Simulation summary

HCl adsorbed on Ru(0001) with an Cl precoverage of 6.9 nm⁻² (supercell area of 1.02 nm²) was studied in optB88-vdW//rev-vdW-DF2 (remark: the same calculation in rev-vdW-DF2 missed its lab check on clean surfaces; an adsorbed state may be short-lived; it binds differently on the clean surface), where its change in adsorbate binding energy from the clean surface (positive = weakened, negative = strengthened) equals 0.15 eV.

Within rev-vdW-DF2, HCOO on ethylbenzene-modified Mo(110) (1.7 ethylbenzene molecules nm⁻²) (1.75 nm² cell, PhEt: ethylbenzene) (remark: this method missed its lab check on clean surfaces; the search may have missed a lower arrangement of the layer; the clean surface's cell may differ in width) is found to have a change in adsorbate binding energy from the clean surface (positive = weakened, negative = strengthened) of -0.10 eV.